Calculated properties

hydroxylated monoclinic HfO2(-111) surface (2.3 terminal OH/nm², 2.3 bridging OH/nm²), C atom (in C8H18HfO2; bonded to 3 H and C; one of 6 alike) of the adsorbed product of the step O-H* + O-Hf(OtBu)3* → (O)2Hf(OtBu)2* + tBuOH (earlier: Hf(OtBu)4 binds at O-H and loses OtBu as tBuOH), surface coverage 0.76 nm⁻²; HSE06 ΔSCF on r²SCAN+rVV10 geometries (remark: not checked against measurements; the product may have lower forms); core-level C 1s binding-energy shift (relative to C bonded to 3 H and C in gaseous Hf(OtBu)4) -0.36 eV